First-principles data

Q: What does PBEsol+D3 give for a two-dimensional structure of ZnSn3O4 (#107) (1 ML)?
A: The computed smallest direct gap is 2.641 eV.

Task: estimate the DFT (PBEsol) result for the (11-20) surface of InAlPBi (R3m) (8.6 Å film).
Answer: mean distance to the nearest neighbour 2.493 Å, distance between the film's outermost nuclei 7.566 Å and shortest distance between two atoms 2.328 Å

Task: estimate the DFT-LDA result for the (001) surface of B20 NiSi (P213) (8.9 Å film).
Answer: density of states within about 0.2 eV of the Fermi level 0.320 states/eV per atom

Q: What does r2SCAN meta-GGA give for the (001) facet of VTi2C3 (#71) (18.0 Å thick film)?
A: The density of states within about 0.2 eV of the Fermi level is 0.312 states/eV per atom.

Q: What does rev-vdW-DF2 give for Se_Sn^{0} in BiSnSbSe4 (#160) (28 atoms per supercell)?
A: The computed gap between filled and empty levels is 0.176 eV.

Q: What does RPBE give for Cu_i^{0} in K2ClBr (#166) (28 atoms per supercell)?
A: The computed widest gap near the Fermi level is 2.992 eV and the computed gap between filled and empty levels is 0.000 eV.

Task: estimate the r2SCAN meta-GGA result for the (111) surface of GdPt3 (Pm-3m) (4.7 Å film).
Answer: work function 3.91 eV

Task: estimate the DFT (PBEsol) result for Hg3Ca2Sr (#164).
Answer: resistivity times mean free path, ρλ (along c) 13.37 10⁻¹⁶ Ω m² and energy of mixing from SrHg and CaHg in the Pm-3m structure 12.21 meV/atom

Task: estimate the r2SCAN meta-GGA result for Ga_Zn (site 5 of 5) in Zn5CdS3Se3 (#156) (5% Ga-doped).
Answer: lattice constant a 3.959 Å, lattice constant c 19.65 Å, mean distance from the doped site to its 4 nearest neighbours 2.490 Å and change in volume per atom 0.975 %

Task: estimate the DFT-LDA result for the (010) facet of Ca2Sr3O5 (#12) (7.0 Å thick film).
Answer: computed smallest direct gap 2.073 eV

Q: What does DFT-LDA give for the (010) facet of SiO2 (#9) (8.7 Å thick film)?
A: The ionization potential is 6.86 eV.
When SiO2 (amorphous) is measured, the ionisation energy is 9.4 eV.

Q: What does RPBE give for the (110) facet of HfTiCN (#123) (9.0 Å thick film)?
A: The work function is 3.02 eV.

Q: What does WC give for the (100) facet of AlCuH4 (#65) (5.9 Å thick film)?
A: The electron affinity is 4.13 eV.

Task: estimate the r2SCAN+rVV10 result for the (110) facet of Al2GaScP4 (#123) (5.2 Å thick film).
Answer: density of states within about 0.2 eV of the Fermi level 0.201 states/eV per atom

Q: What does HSE06@PBE give for Al5P3As2 (Imm2)?
A: The computed smallest direct gap is 1.998 eV.

Task: estimate the AM05 result for Ti_Nb (site 2 of 4) in Nb2AsP (#1) (1/12 substitution) (remark: doubtful: it includes the strain energy of another functional's geometry).
Answer: substitution energy -0.02 eV

Q: What does MACE-MPA-0 (machine-learned potential) give for Y4O4TeSe (Cmmm)?
A: The shear modulus (Hill average) is 23.36 GPa, the Young's modulus (Hill average) is 63.17 GPa, the highest zone-centre vibration of the computed cell is 556.5 cm⁻¹, the Poisson's ratio (Hill average) is 0.352, the longitudinal speed of sound in a polycrystal is 4.278 km/s and the transverse speed of sound in a polycrystal is 2.044 km/s.

Q: What does DFT (PBE) give for F_O (next to 1 Ti) in Ti2PbBaO6 (#107) (1/18 substitution)?
A: The computed widest gap near the Fermi level is 2.036 eV and the computed gap between filled and empty levels is 0.000 eV.

Q: What does r2SCAN meta-GGA give for As_Pb (6-fold site) in shandite-type Pb2Rh3Se2 (1/8 substitution)?
A: The density of states within about 0.4 eV of the Fermi level is 0.502 states/eV per atom.

Task: estimate the DFT-LDA result for a sheet of Bi3SbSe3Te3 (Pm) (2 layers).
Answer: hole mass (harmonic mean over directions) 0.277 m_e

Task: estimate the PBE0@PBE result for the (110) facet of zinc-blende CdSe (#216) (10.8 Å thick film).
Answer: computed band gap 2.75 eV
Measurements on bulk CdSe (sphalerite, F-43m) find a band gap of 1.7 eV (300 K, direct).

Q: What does HSE06@PBE give for the (11-20) facet of wurtzite ZnS (#186) (7.7 Å thick film)?
A: The computed band gap is 3.87 eV.
Experiment gives bulk ZnS (2H, P63mc) a band gap of 3.91 eV (2 K, gap at Gamma).

Task: estimate the MS2 result for a neutral Cu interstitial in LiCl (R-3m) (under +1% of biaxial strain in the (111) plane, 32-atom cell).
Answer: net spin moment of the cell 1 μB and largest spin moment on one atom 0.187 μB

Q: What does PET-MAD-S 1.6 (machine-learned potential) give for the (001) facet of pyrite-type IrS2 (5.7 Å thick film)?
A: The surface energy is 0.65 J/m².

Q: What does DFT (PBE) give for Hf4TeS3O20 (#6)?
A: The volume is 16.5 Å³ per atom.

Task: estimate the DFT (PBEsol) result for a sheet of As2Sb2SeTe5.
Answer: energy of formation -0.04 eV per atom

Q: What does DFT (PBEsol) give for Ag3CuCl4 (#215)?
A: The energy of formation is -0.40 eV per atom.

Task: estimate the DFT (PBEsol) result for Sb substituting for Ge in CaSiGe (R3m) (12.5% Sb).
Answer: density of states within about 0.4 eV of the Fermi level 0.310 states/eV per atom

Task: estimate the PBE+D3(BJ) result for SnGeSeS3 (P1) (remark: doubtful: it relaxed to a cell whose proportions differ from the given one's by over 8%).
Answer: volume 25.6 Å³ per atom

Q: What does PET-OMAD-S (machine-learned potential) give for Si_Ga in AlGaAu (#119) (1-in-8 doping, with +4.5% equibiaxial strain parallel to (001))?
A: The substitution energy is 0.42 eV.

Q: What does DFT (PBE) give for the (11-20) facet of Al3P2As (#156) (9.9 Å thick film)?
A: The computed band gap is 0.94 eV.

Q: What does r2SCAN meta-GGA give for Bi2O2BrCl (#74) (remark: doubtful: it includes the strain energy of another functional's geometry)?
A: The energy of mixing from BiOBr and BiOCl in the P4/nmm structure is 4.636 meV/atom.